First-principles data

LAK on r2SCAN geometries predicts that an O atom (of a hydroxyl; neighbours Ga at 1.89 Å (which has 4 O), In at 2.16 Å (6 O); H at 1.010 Å; 1.01 Å from the defect) at interstitial H (charge -1; as a hydroxyl; nearest metals Ga at 2.3 Å, Zn at 2.6 Å, In at 2.8 Å, In at 2.8 Å and Zn at 2.9 Å) in low-density a-InGaZnO4 model with ρ = 5.53 g·cm⁻³ (remark: such values missed their lab check; a learned potential made the glass; it may ionize in a larger cell; metals trap two of the electrons, and in HSE06 such forms are almost never as stable as charge +1; includes a lasting rearrangement of the glass) has a quadrupole coupling C_Q of ¹⁷O of 5.93 MHz and a field-gradient asymmetry η of 0.50.